Simulation summary

crystal  space group  theory  L*  a* value  b* (CIELAB color)  colour coordinate C* (CIELAB)
Y8C3OS3  R-3m  r²SCAN  62  -2  1  2
Pt3Ge2  Cmcm  r²SCAN  78  2  4  4
Sc4Ru3Si  P4/mmm  r²SCAN  74  2  3  4
ScCo2NiB  P4/mmm  r²SCAN  78  -2  5  6
PdPtCuGa  F-43m  r²SCAN  79  1  10  10
Mg15In4Sn  P4/mmm  r²SCAN  92  1  0.00  1
YbCuBi  P6_3mc  r²SCAN  74  -3  -10  11
LaCoPdAs2  P4/nmm  r²SCAN  69  2  -1  2
Y6AsP3Se2  C2/m  r²SCAN  57  1  -8  8
WNi2Rh  I-4m2  r²SCAN  82  2  -3  3
Ba3YIn2O6  P-3m1  r²SCAN  46  1  -14  14
YRh3H6  R32  r²SCAN  75  -9  22  24
TiZnAl6  P4/mmm  r²SCAN  87  -1  0.00  1
Y3Ag4In2  C2/m  r²SCAN  77  2  15  15
Ba2CaPt4In3  P-4m2  r²SCAN  77  0.00  16  16
Ag2SbS3  Immm  r²SCAN  66  1  -11  11
Pd3Au3Ga2  P-62m  r²SCAN  75  7  -2  7
Zr2NbSi2  P4/mbm  r²SCAN  74  2  1  2
YPd5Si2  Immm  r²SCAN  82  -1  7  7
Sc6Rh5  Immm  r²SCAN  71  5  8  9
Rh2Cu3Zn3  Pmmm  r²SCAN  79  1  2  2
Hf4TlInC2  P-6m2  r²SCAN  77  0.00  3  3
SrAuZn2In  Imm2  r²SCAN  87  -4  11  12
BaSn4  Cmcm  r²SCAN  88  0.00  3  3